{"compound": "second intermediate in the aqueous cleavage of the Si-N bond of Si(NH2)2-NH in the ring Si(NH2)2NH(SiH2NH) (a cluster model of silicon nitride) by HF", "system": "3 further explicit waters, etchant at 1 mol/L, associative path; at this point: adduct", "method": "B3LYP-D4/C-PCM", "Si-N distance (bond to the leaving group) [Å]": 2.124, "Si-F distance (new bond) [Å]": 1.677, "angle between the new bond and the bond to the leaving group [degrees]": 173}
{"compound": "hydroxylated α-cristobalite SiO2(101) (single silanols, 4.9 OH/nm²)", "system": "Al atom (in C4H10AlO4; bonded to 2 O, and to 2 O of the surface) of the adsorbed product of the step O-AlMe(OiPr)* + O3 → O-Al(OiPr)(OOOMe)* (earlier: AlMe2(OiPr) monomer binds at O-H and loses Me as CH4), surface coverage 0.61 nm⁻²", "method": "r2SCAN on r2SCAN+rVV10 geometries", "remark": "the product may have lower forms", "Bader charge of Al (ground state) [e]": 2.48, "Bader charge of Al (with the core hole, counting its charge) [e]": 2.96, "adsorbate's gain of Bader electrons with the core hole (which overstates the charge transfer)": 0.25}
{"compound": "amorphous In-Ga-Zn oxide (In:Ga:Zn = 2:1:1)", "system": "In atom (neighbours O at 2.14, 2.15, 2.17, 2.17 and 2.45 Å; nearest metal Ga at 3.16 Å; 2.24 Å from the defect) at an O vacancy (charge +1; the missing O was bonded to 3 In and 1 Zn; nearest metals In at 2.1 Å, Zn at 2.2 Å, In at 2.2 Å, In at 2.6 Å and Ga at 3.3 Å)", "method": "LAK on r2SCAN geometries", "remark": "a learned potential made the glass; it may ionize in a larger cell; this form is never the stable one in HSE06", "net s spin on the atom (in its PAW sphere) [electrons]": 0.045, "net p spin on the atom (in its PAW sphere) [electrons]": 0.022, "net d spin on the atom (in its PAW sphere) [electrons]": 0.004}
{"compound": "bcc-Mo Σ11[1-10](113) STGB with B impurities", "system": "solute in interstitial positions, 3.04 per nm² of boundary area", "method": "r2SCAN", "shortest B-Mo distance [Å]": 2.23, "Bader charge of the B solute [e]": -1.17, "expansion normal to the boundary, relative to the clean one [Å]": 0.08}
{"compound": "amorphous Al2O3 with 7.2 OH per nm²", "system": "reaction [C6H6N]* + Mo(CO)6 → [C6H6N]Mo(CO)5* + CO at a full inhibitor layer of aniline (bound by aniline + OH* → C6H6N* + H2O; 4.5 per nm²), less one molecule per cell,, 1.11 nm² cell, gas at 10 Pa", "method": "transition-state theory on HSE06-D3(BJ)//r2SCAN+rVV10", "remark": "not checked against measurements; one patch of a glass that a learned potential made; the slab has a lower form; with estimated vibrations", "log10 of the net rate per site in s⁻¹, ignoring competing reactions (150 °C)": -16.4, "log10 of the net rate per site in s⁻¹, ignoring competing reactions (250 °C)": -13.4, "log10 of the net rate per site in s⁻¹, ignoring competing reactions (350 °C)": -11.2}
{"compound": "CF2 on clean NiSi(010) (Pnma setting, b the shortest axis)", "system": "non-dissociative adsorption, θ = 0.89 nm⁻²", "method": "r2SCAN+rVV10", "remark": "the thin slab distorts; the surface is metastable, as it has a lower form; at best metastable, as a reacted form is lower in r2SCAN+rVV10; a bond of the surface opens", "net Bader charge on the adsorbate [e]": -1.32, "work function change on adsorption [eV]": 0.34}
{"compound": "Ca and Si co-doped wurtzite GaN (8.33% and 8.33% of cation sites, respectively)", "system": "zero external stress, random alloy modelled by one Ga40Ca4Si4N48 SQS", "method": "r2SCAN+rVV10", "remark": "not checked against measurements", "longitudinal sound speed along c at open circuit [km/s]": 7.91}
{"compound": "cubic Ta", "space_group": "Im-3m", "system": "migration of a substitutional Mn impurity atom into a neighboring V_Ta, hop length 2.86 Å, hop vector (0.5, 0.5, 0.5) in units of the lattice vectors a, b, c", "method": "PBEsol", "remark": "not checked against measurements", "energy barrier [eV]": 0.83}
{"compound": "amorphous In-Ga-Zn-O (In:Ga:Zn = 10:1:1)", "system": "O atom (bonded to 3 In; 3.72 Å from the defect) at interstitial H (charge -1; as H on metal; nearest metals In at 1.8 Å, In at 1.8 Å, In at 3.2 Å, In at 3.3 Å and In at 3.5 Å)", "method": "r2SCAN", "remark": "such values missed their lab check; a learned potential made the glass; usually not the lowest form at this charge; includes a lasting rearrangement of the glass", "quadrupole coupling C_Q of ¹⁷O [MHz]": 5.43, "field-gradient asymmetry η": 0.43}
{"compound": "isolated P⁰–Zr⁰ atom pair", "system": "lowest potential curve found, separated-atom asymptote set to zero", "method": "scalar-relativistic ωB97M-V", "remark": "not checked against measurements", "interaction energy (1.8 Å apart) [eV]": -0.845, "interaction energy (2 Å apart) [eV]": -3.152}
{"compound": "clean Ru(0001)", "system": "reaction Ru(EtCp)(dmpd) → C14H19Ru* + H* (by C-H scission; Ru(EtCp)(dmpd) = (2,4-dimethylpentadienyl)(ethylcyclopentadienyl)ruthenium) at a full inhibitor layer of acetylacetone (enol) (bound by Hacac → C5H7O2* + ½ H2; 2.5 per nm²), surface cell area 1.57 nm²", "method": "rev-vdW-DF2//r2SCAN+rVV10", "remark": "not checked against measurements; the inhibitors move aside, over an unknown barrier", "transition-state energy (relative to the separated reactants) [eV]": 0.82, "activation barrier (from the adsorbed state) [eV]": 1.67, "shift of the transition-state energy by the inhibitor (inhibited less uninhibited surface, each at its best site) [eV]": 1.98, "reaction energy (from the separated reactants to the adsorbed products) [eV]": 0.42}
{"compound": "gas-phase dissociation ReO2(NMe2) → ReO(NMe2) + O", "method": "r2SCAN-D4//ωB97X-D3(BJ)", "remark": "not checked against measurements", "bond dissociation energy at 0 K [eV]": 7.51}
{"compound": "H–Si(100)(2×1) with one Si–H bond per dimer atom", "system": "C atom (in C7H7O; bonded to 2 H, O and C) of reacted benzaldehyde (turned into C7H7O (with H from the slab, on Si)), surface coverage 0.85 nm⁻²", "method": "PBEsol ΔSCF on r2SCAN+rVV10 geometries", "remark": "its lab check passed, but had no case like this; other products may be lower", "core-level C 1s binding energy (from the vacuum level of the adsorbate-free surface, calibrated to one measured line) [eV]": 290.93}
{"compound": "dissociative attachment process e + MnI(CO)3 → I⁻ + Mn(CO)3 in the gas phase", "method": "ωB97M-V//ωB97X-D3(BJ)", "remark": "not checked against measurements; the double hybrid and the other functionals disagree; a ground state's spin is unsure", "thermochemical threshold energy at 0 K [eV]": -0.08}
{"compound": "wurtzite AlN", "space_group": "P63mc", "system": "Sr on Al's site, charge -1, atom: N with 3 Al at 1.82 Å and 1 Sr at 2.30 Å, 2.3 Å from the defect", "method": "r2SCAN", "Bader charge of N (ground state) [e]": -2.31, "change in the Bader charge of N (from the perfect crystal) [e]": 0.09}
{"compound": "amorphous In-Ga-Zn oxide (In:Ga:Zn = 3:1:1)", "system": "O atom (of a hydroxyl; neighbours In at 2.20 Å (which has 5 O), In at 2.21 Å (6 O), In at 2.38 Å (6 O); H at 1.009 Å; 1.01 Å from the defect) at interstitial H (charge +1; as a hydroxyl; nearest metals In at 2.6 Å, In at 2.6 Å, In at 2.8 Å, In at 2.9 Å and In at 3.1 Å)", "method": "r2SCAN", "remark": "not checked against measurements; a learned potential made the glass; without the cell's charged background, about 0.2 eV higher per unit of positive charge; with the core hole its sign may differ", "initial-state O 1s binding-energy shift (relative to its element's mean in the defect-free film) [eV]": 1.12, "initial-state O 1s binding-energy shift (relative to the same atom without the defect) [eV]": 1.51}